First-principles data

| Compound | Case | Theory | Remark | Result |
|---|---|---|---|---|
| short-circuited Ir(111)/ZrO2(001)/Ir(111) capacitor with a polar Pca2_1 film | 8 cation planes thick, fcc Ir strained to fit the film, abrupt single-domain model, polarization counted from cubic fluorite, at the interface that the polarization points toward | r2SCAN+rVV10 | not checked against measurements; the electrode is strained by up to 6.2% | O(film)–Ir(electrode) contacts per unit interface area 7.5 per nm²; smallest interatomic separation between film-side O and electrode-side Ir 2.14 Å; average O–Ir contact length (O in the film, Ir in the electrode) 2.18 Å; Zr(film)–Ir(electrode) contacts per unit interface area 30.0 per nm²; smallest interatomic separation between film-side Zr and electrode-side Ir 2.68 Å; average Zr–Ir contact length (Zr in the film, Ir in the electrode) 3.18 Å |
| a shorted capacitor of polar (Pca21) HfO2 (111) between Ir(111) electrodes | 6 cation planes thick, fcc Ir strained to fit the film, abrupt single-domain model, polarization counted from cubic fluorite, at the interface that the polarization points away from | r2SCAN+rVV10 | not checked against measurements | O(film)–Ir(electrode) contacts per unit interface area 6.7 per nm²; smallest interatomic separation between film-side O and electrode-side Ir 1.98 Å; average O–Ir contact length (O in the film, Ir in the electrode) 2.07 Å; Hf(film)–Ir(electrode) contacts per unit interface area 29.0 per nm²; smallest interatomic separation between film-side Hf and electrode-side Ir 3.00 Å; average Hf–Ir contact length (Hf in the film, Ir in the electrode) 3.44 Å |
| FE BaTiO3 (tetragonal, P4mm, (001) orientation) between the Ir-terminated faces of two IrAl(001) electrodes shorted together | 16 cation planes thick, ending in TiO2 below and BaO above, CsCl-type IrAl strained to fit the film, abrupt single-domain model, polarized away from the top interface, at the interface that the polarization points toward | r2SCAN+rVV10 | not checked against measurements; the electrode is strained by up to 6.2% | O(film)–Ir(electrode) contacts per unit interface area 12.7 per nm²; smallest interatomic separation between film-side O and electrode-side Ir 2.08 Å; average O–Ir contact length (O in the film, Ir in the electrode) 2.08 Å; Ti(film)–Ir(electrode) contacts per unit interface area 25.4 per nm²; smallest interatomic separation between film-side Ti and electrode-side Ir 2.77 Å; average Ti–Ir contact length (Ti in the film, Ir in the electrode) 2.77 Å |
| FE PbTiO3 (tetragonal, P4mm, (001) orientation) between the Ir-terminated faces of two IrAl(001) electrodes shorted together | 16 cation planes thick, ending in TiO2 below and PbO above, CsCl-type IrAl strained to fit the film, abrupt single-domain model, polarized away from the top interface, at the interface that the polarization points toward | r2SCAN+rVV10 | not checked against measurements; the electrode is strained by up to 8.3% | O(film)–Ir(electrode) contacts per unit interface area 13.3 per nm²; smallest interatomic separation between film-side O and electrode-side Ir 2.17 Å; average O–Ir contact length (O in the film, Ir in the electrode) 2.20 Å; Ti(film)–Ir(electrode) contacts per unit interface area 26.6 per nm²; smallest interatomic separation between film-side Ti and electrode-side Ir 2.70 Å; average Ti–Ir contact length (Ti in the film, Ir in the electrode) 2.70 Å |
| a shorted capacitor of wurtzite Zn0.67Mg0.33O (0001) between Ir(111) electrodes | 8 cation planes thick, ordered alloy with zigzag chains of the rarer cation, fcc Ir strained to fit the film, abrupt single-domain model, at the interface that the polarization points away from | r2SCAN+rVV10 | not checked against measurements | O(film)–Ir(electrode) contacts per unit interface area 11.0 per nm²; smallest interatomic separation between film-side O and electrode-side Ir 2.18 Å; average O–Ir contact length (O in the film, Ir in the electrode) 2.19 Å; Zn(film)–Ir(electrode) contacts per unit interface area 3.7 per nm²; smallest interatomic separation between film-side Zn and electrode-side Ir 2.63 Å; average Zn–Ir contact length (Zn in the film, Ir in the electrode) 2.63 Å |